(112̄0) NiAs-type CrTe surface (space group P6₃/mmc, no. 194), 8.1 Å film | GGA-PBEsol | mean distance to the nearest neighbour 2.714 Å | distance between the film's outermost nuclei 6.413 Å | shortest distance between two atoms 2.691 Å
HfVSe4 (space group P21/c), (001) surface, 6.0 Å film | GGA-PBEsol | work function 5.06 eV